* NbLiSO6 in #146: DFT (r2SCAN) V/N 9.5 Å³ per atom
* Pb2SrBr5Cl in #8: PBEsol+D3(BJ) electron effective mass 0.75 m₀
* Cs2Ag2SeTe in P-6m2: WC calculated energy band gap 0.00 eV
* chalcopyrite GaAlAs2 in I-42d: PET-MAD-S 1.6 (machine-learned potential) energy relative to the P-4m2 phase 1.88 meV atom⁻¹
* Ca2AgZn2 in Immm: DFT (PBEsol) V/N 22.3 Å³ per atom
* Pt3Al intermetallic in #225, cell parameters taken from Cu3Al: optPBE-vdW calculated energy band gap 0.00 eV
* Nb2MoAu intermetallic in #225: hybrid DFT (HSE06) (remark: doubtful: the cell is unstable against strain in DFT) bulk modulus K 215 GPa
* BiInO3 (bismuth indium oxide) in #8: AFQMC cohesive energy 4.193 eV per atom
* Hf2CrRh intermetallic in #123: DFT (PBEsol) (remark: without LO-TO splitting) maximum zone-center phonon frequency (no LO-TO splitting) 244 cm-1
* Ge4I3Br5 in #8: DFT (LDA) electron effective mass 0.30 m₀
* Ag2SiO3 in P21/c: DFT (r2SCAN) formation enthalpy -1.48 eV per atom
* SiGe9 in #119, uniaxially strained by +0.8% along [110]: DFT (LDA) energy relative to the unstrained structure 0.470 meV atom⁻¹, uniaxial tensile stress (negative in compression) 0.876 GPa
* H4SnNI3 in #146: GAM calculated minimum direct band gap 2.207 eV
* LaRhSi2 in R-3m: DFT (PBEsol) formation enthalpy -0.97 eV per atom
* Ga3N2As in #156: DFT (r2SCAN) softest optical mode frequency at q = 0 (negative if unstable) 47.15 cm-1
* TaRh2Al3 intermetallic in #123: hybrid DFT (HSE06) N(E) within ~0.2 eV of E_F 0.268 states/eV per atom